DFT results

At the PBEsol on r2SCAN geometries level, the twin lamella with a thickness of 3d (d = interplanar spacing) on (111) in cubic AlP (#216) (both boundaries taken together) (remark: not checked against measurements) shows a planar fault energy of 6.4 mJ/m².